1. rhodium aluminide (RhAl) (space group No. 221), V_Al–S complex, S adjacent to 8 Rh and 5 Al: r2SCAN+rVV10 on rescaled r2SCAN geometries (remark: not checked against measurements; the small cell strains the interstitial, raising its energy) binding energy of interstitial S to the vacancy (positive if they attract, without zero-point energy) 3.65 eV, binding energy of interstitial S to the vacancy (positive if they attract, with zero-point energy from r2SCAN) 3.69 eV
2. Ru2Al3 (space group No. 139), V_Al–S complex, most stable Al vacancy site, S with 4 Ru and 5 Al neighbors: r2SCAN+rVV10 on rescaled r2SCAN geometries (remark: not checked against measurements) binding energy of interstitial S to the vacancy (positive if they attract, without zero-point energy) 4.83 eV, binding energy of interstitial S to the vacancy (positive if they attract, with zero-point energy from r2SCAN) 4.85 eV